MACE-MPA-0 (machine-learned potential) gives SrNbAsO2 [P4/mmm] a V/N of 18 Å³ per atom.
r2SCAN predicts that La3Pd2Ge4 [C2/m] ([010] axis strained by +1%, remaining dimensions unchanged) has an electronic density of states near the Fermi level (within about 0.2 eV) of 0.509 states/eV per atom, an energy relative to the unstrained structure of 0.951 meV/atom and a uniaxial stress (tension positive) of 1.386 GPa.